DFT results

Formula & Space group & Case & Theory & Remark & Weakest principal silicon-29 hyperfine coupling [MHz] & Intermediate-magnitude principal value of the ²⁹Si hyperfine tensor [MHz] & Silicon-29 hyperfine interaction along the principal axis of strongest coupling [MHz] \\
\hline
4H-SiC & P6$_3$mc, hexagonal & Be incorporated on the C sublattice (Be$_\text{C}$), 4H polytype, charge -1, spin 1/2, on the quasi-cubic site of C, about Cs symmetry, nucleus: Si with 3 C at 1.88 to 1.92 Å and 1 Be at 2.02 Å, 2.02 Å from the atom with the most spin, mean of 2 alike & hybrid DFT (HSE06) & the isotropic part lacks core polarization & -127 & -130 & -217 \\
diamond cubic Si & Fd-3m & interstitial Mg, charge +1, spin 1/2, about Td symmetry, nucleus: Si with 4 Si at 2.35 to 2.36 Å, 7.09 Å from the atom with the most spin, mean of 12 alike & hybrid DFT (HSE06) & probably depends on the cell's size; sensitive to the k-mesh; the isotropic part lacks core polarization & -1.91 & -2.04 & -2.71 \\
beta-Si$_3$N$_4$ & - & Bi incorporated on the Si sublattice (Bi$_\text{Si}$), charge -2, spin 1/2, about Cs symmetry, nucleus: Si with 4 N at 1.67 to 1.77 Å, 2.92 Å from the atom with the most spin, mean of 2 alike & hybrid DFT (HSE06) & the isotropic part lacks core polarization & -9.69 & -10.3 & -12.2 \\
quartz (SiO$_2$) & P3$_2$21, trigonal & Ir interstitial defect (Ir$_\text{i}$), charge 0, spin 1/2, about C1 symmetry, nucleus: Si with 4 O at 1.61 to 1.63 Å, 2.67 Å from the atom with the most spin & hybrid DFT (HSE06) & the isotropic part lacks core polarization & -2.68 & -3.35 & -4.89 \\